When the reaction O-H* + MoO2Cl2 → O-MoO2Cl* + HCl at a full inhibitor layer of trichloro(propyl)silane (bound by Si(nPr)Cl3 + H* → SiC3H7Cl2* + HCl; 2.7 per nm²) on amorphous Al2O3 with 7.2 OH per nm² (1.11 nm² cell, gas at 10 Pa) is calculated with transition-state theory on ωB97M-V//r2SCAN+rVV10 (remark: not checked against measurements; from a constrained structure, not a true saddle; one patch of a glass that a learned potential made; the separated products may be too high; the slab has a lower form; with estimated vibrations), the log10(net TOF / s⁻¹) at 250 °C, without competing reactions is -3.6, the log10(net TOF / s⁻¹) at 400 °C, without competing reactions is -3.1 and the log10(net TOF / s⁻¹) at 550 °C, without competing reactions is -2.7. We ran ωB97M(2)//PBE0-D3(BJ) on the gas-phase reaction GaMe2(NSi2H6) → GaMe2 + NSi2H6 (NSi2H6: disilylamido) (remark: not checked against measurements) and found that its ΔH_diss(298 K) of the bond is 430.4 kJ mol⁻¹. We ran r2SCAN with a full core hole on an O atom (neighbours Ga at 1.86 Å (which has 4 O), Zn at 1.93 Å (4 O), In at 2.11 Å (5 O)) in amorphous InGaZnO4 (defect-free, quenched sample 8, 1 eV broadening, energy scale calibrated to ZnO's measured peak) (remark: not checked against measurements; a learned potential made the glass) and found that its oxygen K-edge photoabsorption cross section at peak 1 of 3 is 0.80 Mb, its peak absorption cross section at the oxygen K edge (2nd peak out of 3) is 0.88 Mb and its peak absorption cross section σ_peak at the oxygen K edge (3rd peak out of 3) is 0.55 Mb. We ran r2SCAN on PBEsol geometries on randomly placed interstitial O atoms in Ni2Si (nickel silicide) (Pnma) (3.1 defects per 100 lattice sites) and found that its Fermi-level DOS per atom is 0.40 states/(eV atom). We ran B2GP-PLYP-D3(BJ)//ωB97X-D3(BJ) on dissociative electron attachment to gas-phase Ga(NH2) giving NH2⁻ and Ga (remark: not checked against measurements) and found that its thermodynamic threshold (T = 0 K) is 3.04 eV. When a single Ru dopant replacing a host atom 3.8 Å under the Ir(100) surface is calculated with r2SCAN+rVV10 on rescaled rev-vdW-DF2 geometries (remark: the same calculation in rev-vdW-DF2 missed its lab check on pure metals; the real surface reconstructs, unlike this one), the substitution energy of Ru for Ir relative to bulk Ru and bulk Ir is -0.12 eV. When the initial uptake of MoO2Cl2 after the inhibitor acetylacetone (enol) (100 Pa; a layer with a one-molecule gap in each cell wherever it stays) on bare Mo(110) versus AlN(0001), with NH2 on three in four of the top Al atoms and NH3 on the rest (precursor at 10 Pa) is calculated with transition-state theory on rev-vdW-DF2//r2SCAN+rVV10 (no better than guessing on published processes) (remark: this method missed its lab check on sticking probabilities; first steps on ideal surfaces, not a film's selectivity; the limits are for a further step that takes 1 s or no time; this approach missed its lab check on selectivity; uptake on AlN is rough; uptake on Mo(110) may be too high), the lower limit of log_10[R_uptake(Mo(110))/R_uptake(AlN)] at 250 °C is 3.9, the lower limit of log_10[R_uptake(Mo(110))/R_uptake(AlN)] at 400 °C is 4.4, the lower limit of log_10[R_uptake(Mo(110))/R_uptake(AlN)] at 550 °C is 0.2, the upper limit of log10 of the uptake rate on Mo(110) over that on AlN at 250 °C is 7.1, the upper limit of log10 of the uptake rate on Mo(110) over that on AlN at 400 °C is 6.8 and the upper limit of log10 of the uptake rate on Mo(110) over that on AlN at 550 °C is 6.6. We ran HSE06 on a vacancy of Al in wurtzite AlN (P63mc) (charge -2, spin 1/2, about Cs symmetry, nucleus: Al with 4 N at 1.88 to 1.90 Å, 4.62 Å from the atom with the most spin, mean of 2 alike) (remark: the isotropic part lacks core polarization) and found that its smallest-magnitude principal component of A(²⁷Al) is -0.03 MHz, its intermediate-magnitude principal component of A(²⁷Al) is -0.04 MHz and its largest-magnitude principal value of the ²⁷Al hyperfine tensor is 3.21 MHz.